Calculated properties

Compound	Symmetry	Case	Method	Result
Ga5N2As2Sb(11-20) surface	R3m	film thickness 7.4 Å	WC	conduction band minimum below the vacuum level 3.73 eV
CaLa2Te3	P-3m1	-	PET-OMAD-S (machine-learned potential)	K0 48 GPa